Crystal; Space group; Method; Result; experimental value
LaAuSb; P63/mmc; DFT-r2SCAN; "G 36 GPa; Young modulus 93 GPa"; -
Co3W4N8; P63/mmc, no. 194; DFT-r2SCAN; calculated bandgap energy 0.00 eV; -
Os; P63/mmc; DFT-PBE; "mass per unit volume 22.13 g cm⁻³; cohesion energy 8.41 eV per atom; DOS at EF 0.62 per eV per atom"; density = 22.59 g/cm³ (at STP), cohesive energy = 8.17 eV per atom (0 K)
AgBaF6; C2/m, no. 12; DFT-r2SCAN; "mass per unit volume 5.00 g cm⁻³; energy above the convex hull of competing phases -42 meV atom⁻¹; cohesion energy 3.52 eV per atom"; -
CaSnO2F2; P21/c, no. 14; r2SCAN+rVV10; "mass per unit volume 4.74 g cm⁻³; cohesion energy 5.09 eV per atom"; -
Cs2FeO(PO4); P21/m, no. 11; r2SCAN+U; formation energy from the elements -2.27 eV per atom; -
Pd2Se3; Pmmn, no. 59; r2SCAN+rVV10; magnetic moment 0.00 Bohr magnetons per atom; -
CdS2O7; P21/c, no. 14; DFT-r2SCAN; atomic volume 14.0 Å3/atom; -